Simulation summary

## Li interstitial in a-La2O3, EF = (E_VBM + E_CBM)/2
DD-PBE0 on r²SCAN geometries results
remark: not checked against measurements; a learned potential made the glass
most stable charge state: 1 e

## interstitial In in fluorinated silica glass (SiOF) containing 7% F, EF = (E_VBM + E_CBM)/2
PBEsol on r²SCAN geometries results
remark: not checked against measurements; the glass is a bond-switching model
most stable charge state: 1 e

## cubic Si (space group #227), Ge_Si at a Lomer edge dislocation, Burgers vector 1/2⟨110⟩, line along ⟨110⟩, glide plane (001), core structure: 5/7 ring, one defect per 15.4 Å of line
HSE06 on r²SCAN geometries results
remark: not checked against measurements; the crystal between the cell's cores is strongly sheared
most stable charge state (at the core, Fermi level at mid-gap): 0.00 e
most stable charge state (in the bulk, Fermi level at mid-gap): 0.00 e

## cubic GaAs (space group #216), Mg_Ga substitutional defect at a 90° Shockley partial with As core, Burgers vector 1/6⟨112⟩, line along ⟨110⟩, glide plane (111), core structure: glide set, with the double-period reconstruction, one defect per 16.0 Å of line
HSE06 on r²SCAN geometries results
remark: not checked against measurements
most stable charge state (at the core, Fermi level at mid-gap): -1 e
most stable charge state (in the bulk, Fermi level at mid-gap): -1 e